DFT results

Formula, Symmetry, Case, Theory, Remark, Result, measured
Sn4S5Te3, P3m1, -, BEEF-vdW, doubtful: it relaxed to a cell whose proportions differ from the given one's by over 8%, mean atomic volume 29.0 Å3/atom, -
Cd2Zn2S3Se, Pmm2, -, PBEsol, -, average electron effective mass 0.12 mₑ, -
V3In, Pm-3n, -, PBEsol, -, DOS within ~0.2 eV of EF 1.941 states/eV per atom, -
Al5P4Sb, Imm2, -, PET-MAD-S 1.6 (machine-learned potential), -, mean atomic volume 22.1 Å3/atom, -
YNiSi2, R-3m, -, r2SCAN, -, basal-plane ρe-ph at room temperature 13.11 uOhm cm; c-axis electron-phonon resistivity at room temperature 18.33 uOhm cm; electron-phonon coupling strength λ 0.271; mean free path le of conduction electrons at room temperature 11.44 nm, -
FrBrCl, C2/m, -, HSE06, -, theoretical minimum direct energy gap 3.362 eV, -
Pt2TeS3, P-3m1, -, HSE06+D3(BJ), doubtful: it relaxed to a cell whose proportions differ from the given one's by over 8%, DOS within ~0.4 eV of EF 0.147 states/eV per atom; Hill-averaged shear modulus GH 45.69 GPa; E_Hill 111.2 GPa; second-order elastic constant C11 223.1 GPa; second-order elastic constant C12 68.76 GPa; second-order elastic constant C13 43.02 GPa, -
TaAu, Cmcm, in the TaPt lattice, r2SCAN, -, lowest Γ-point phonon frequency excluding acoustic modes (imaginary reported as negative) 64.71 cm-1, -
KBiW2O8, I-4, -, TASK, -, average electron effective mass 1.04 mₑ, -
Br3F, Cmc21, at a pressure of 2 GPa, rVV10, -, mean atomic volume 24.5 Å3/atom, -
SnCSi6, Pmm2, -, r2SCAN+rVV10, -, DOS within ~0.4 eV of EF 0.100 states/eV per atom, -
LaY2LuO6, P3m1, -, HSE06, -, cell parameter a 3.703 angstrom; c lattice constant 11.79 angstrom; theoretical density 6.969 g/cm³; ⟨dNN⟩ 2.296 angstrom, -
Mn3Ni, Pm-3m, -, r2SCAN, doubtful, mean atomic volume 10.4 Å3/atom, -
BaIrSnO6, P312, on the lattice of BaIrGeO6, HSE06, -, largest atomic spin magnetic moment 1.380 μB, -
HfTi2O, Cmmm, -, HSE06, -, DOS within ~0.2 eV of EF 0.384 states/eV per atom; average band velocity magnitude at EF 4.258 10⁵ m/s; Hill-averaged shear modulus GH 115.7 GPa; E_Hill 281.5 GPa; ν (Hill average) 0.216; longitudinal sound velocity vl (polycrystalline) 6.190 km s⁻¹, -
LuCuO2, R-3m, -, BLYP, -, Hill-averaged shear modulus GH 38.22 GPa; E_Hill 102.9 GPa; second-order elastic constant C11 171.1 GPa; second-order elastic constant C12 52.67 GPa; second-order elastic constant C13 79.30 GPa, -
ZrTi2Os3, P-3m1, -, LDA, -, mean atomic volume 14.9 Å3/atom, -
GaAlP2, R3m, at a pressure of 3 GPa, PBEsol on HSE06 bands+SOC, -, "isotropic average of the electron mobility at room temperature 359.0 cm² V⁻¹ s⁻¹; mobility of electrons within the basal plane at room temperature 336.1 cm² V⁻¹ s⁻¹; electron mobility (∥ c, 300 K) 404.8 cm² V⁻¹ s⁻¹; one-third of the trace of the hole mobility tensor at room temperature 166.6 cm² V⁻¹ s⁻¹; 300 K ab-plane hole mobility μh 182.2 cm² V⁻¹ s⁻¹; μh along c at room temperature 135.4 cm² V⁻¹ s⁻¹", -
CaPtGaAl2, I4mm, -, SCAN+rVV10, -, theoretical VBM–CBM gap 0.00 eV, -
TaRu3Co2, P-6m2, -, AM05, -, DOS within ~0.2 eV of EF 1.153 states/eV per atom; spin polarization near the Fermi level 10.88 %; largest atomic spin magnetic moment 0.944 μB, -
NaLiTlSb, R3m, -, PBEsol, doubtful: it relaxed to a cell whose proportions differ from the given one's by over 8%, θD from elastic constants 120.6 K, -
SrLiIn4Pd2, Immm, -, r2SCAN, without LO-TO splitting, ω_max(Γ) 435 cm-1, -
Pd5AgS, P4/mmm, -, GAM, -, enthalpy of formation -0.05 eV per atom, -
BeZn4SeTe4, R3m, -, r2SCAN, doubtful, "lattice thermal conductivity at room temperature, averaged over x, y and z 11.01 W/(m·K); κL along the c axis at room temperature 8.804 W/(m·K); mean phonon thermal conductivity κph at room temperature, excluding phonon-isotope scattering 11.45 W/(m·K)", -
CsRb2MgBr5, Immm, +1.5% (100) biaxial strain, HSE06+BSE, -, Eb^exc of the direct-exciton ground state 0.703 eV; n_BSE(589 nm) 1.818, -
VPbO2, R-3m, -, r2SCAN+SOC, -, DOS within ~0.2 eV of EF 0.480 states/eV per atom; largest atomic spin magnetic moment 1.738 μB; highest atom-resolved orbital moment mL in absolute value 0.030 μB, -
B3N2P, I-4m2, -0.8% uniaxial strain along [110], GAM, -, mean atomic volume 7.7 Å3/atom, -
CdTl4Sb4Se, R3m, -, vdW-DF2, -, mean atomic volume 41.5 Å3/atom, -
FeCo2Ga, Fm-3m, uniaxial [111] strain of +1.5%, rSCAN, -, net magnetization 1.29 Bohr magnetons per atom, "unstrained FeCo2Ga (Fm-3m): saturation moment per atom = 1.3 μB (low temperature compared to Tc, SQUID magnetometry)"
Ba2CaZnC4O12, Pm, -, PBEsol, -, enthalpy of formation -2.11 eV per atom, -
Au4Ag2ZnCd, I4/mmm, uniaxial [110] strain of +3%, HSE03, -, theoretical VBM–CBM gap 0.00 eV, -
LuSbSe, I4/mmm, -, rev-vdW-DF2, -, enthalpy of formation -1.16 eV per atom, -